First-principles data

1. Au8TaZr [Cmmm, no. 65]: GGA-PBEsol (remark: doubtful: it relaxed to a cell whose proportions differ from the given one's by over 8%) B_0 170 GPa
2. Ag2Ca3Ga [P4/mmm, no. 123]: DFT-LDA formation energy per atom -0.39 eV per atom
3. SrCu4Sn2 [I4/mcm], Ca substituting for Sr, 1 in 4: GGA-PBEsol lattice constant a 8.037 angstrom, unit-cell parameter c 7.762 angstrom, doped-site bond distance d_avg, averaged over the 18 nearest neighbours 3.433 angstrom, lattice volume change on a per-atom basis -0.818 %
4. Ga4Pt6Sr [P-6m2, no. 187], Hg_Ga defect (9-fold site), 1 in every 12 substituted: GGA-PBEsol substitution energy 2.54 eV